DFT results

1. In0.91Mg0.09O1.45 glass: r²SCAN+rVV10 (remark: a learned potential made the glass) electronic dielectric constant 4.46, static dielectric constant 16.4
2. In0.77Hf0.23O1.61 glass: r²SCAN (remark: a learned potential made the glass) static dielectric constant 17.649
3. silicon-nitrogen-hydrogen glass (66.6 at.% Si, 33.2 at.% N and 0.2 at.% H, ρ = 2.9 g/cm³): r²SCAN+rVV10 (remark: a learned potential made the glass) harmonic heat capacity (500 K) 0.890 J/(g K), harmonic heat capacity (600 K) 0.936 J/(g K)
4. HfSiOx glass (Hf:Si = 91:9): r²SCAN with HSE06's shift (remark: a learned potential made the glass) theoretical Tauc gap 5.614 eV, refractive index at 633 nm 2.037